First-principles data

formula & case & method & remark & percolation barrier for migration, referenced to the deepest site, charge +1 [eV] \\
\hline
H_i in a-In-Sn-O (In:Sn = 5:1) & structure 4, 155 atoms per cell & r2SCAN & a learned potential made the glass; the activation energy is too high, to judge by measurements on In-Ga-Zn oxides & 1.49 \\